SevenNet-0 (machine-learned potential) gives MnP-type ZrTe a Voigt–Reuss–Hill shear modulus of 40.56 GPa, a Hill Young's modulus E$_H$ of 107.0 GPa, a ν$_H$ of 0.320, a longitudinal acoustic velocity (polycrystalline average) of 4.574 km/s, a S-wave velocity of the polycrystalline material of 2.355 km/s and a Debye temperature Θ$_D$ from the average sound velocity of 269.1 K.

r²SCAN gives a Bi substitutional on W (BiW) (11-fold site) in Al$_4$W [P1] (on 1 of 6 sublattice sites) a substitution energy E$_{sub}$ of 3.72 eV.

HSE06 predicts that Cs3Rb2AuBiSb [R3m] has a ρ of 5.054 g/cc, an average nearest-neighbor distance of 3.411 Å, a lattice parameter a of 6.430 Å, a unit-cell parameter c of 30.21 Å, a ⟨d$_{NN}$⟩ for Bi of 2.767 Å and a ⟨d$_{NN}$⟩ for Sb of 2.661 Å.

PBEsol gives AlCu$_2$Ni [P4/mmm] an elastic stiffness constant C$_{33}$ of 225.6 GPa, an elastic stiffness constant C$_{44}$ of 100.1 GPa and a ν$_H$ of 0.328.

r²SCAN+rVV10 predicts that InCu$_4$Sc [F$\bar{4}$3m] (remark: doubtful) has an electronic density of states near the Fermi level (within about 0.4 eV) of 0.195 states/eV per atom.

HSE06 gives a neutral Se monovacancy (VSe) (next to 1 Ga and 1 In) in GaInSe$_3$ [Cc] (supercell size: 30 atoms, reference: pure elements) a defect formation energy of 1.40 eV.

PET-OMat-S (machine-learned potential) predicts that In5GaAl2As8 [Amm2] has an atomic volume of 27.2 Å³ per atom.

r²SCAN gives a Ge substitutional on Sn (GeSn) in SnPt$_2$Ca$_2$ [C2/m] (on 1 of 6 sublattice sites) a substitution energy E$_{sub}$ of 0.05 eV.

r²SCAN predicts that a (0001)-oriented surface of Ni$_2$Fe$_7$ [P$\bar{3}$m1] (14.6 Å thick layer) has an average nearest-neighbor distance of 2.394 Å, a height difference between the highest and lowest nuclei in the film of 13.67 Å and a shortest interatomic contact of 2.305 Å.

HSE06 predicts that a (11$\bar{2}$0)-oriented surface of Zr$_4$C$_3$P [R$\bar{3}$m] (8.4 Å thick layer) has a calculated electronic band gap of 0.00 eV.

MS-B86bl predicts that Cl substituting for Se (next to 1 Mg and 3 Sc) in MgYSc4Se8 [R3m] (1 in 16) has an electronic density of states near the Fermi level (within about 0.4 eV) of 0.526 states/eV per atom.

r²SCAN predicts that Pt$_3$Ni$_5$Zr [Imm2] has an electronic density of states near the Fermi level (within about 0.4 eV) of 0.842 states/eV per atom, a spin polarization P close to the Fermi level of -60.60 % and a maximum site-projected spin moment of 0.740 μ_B.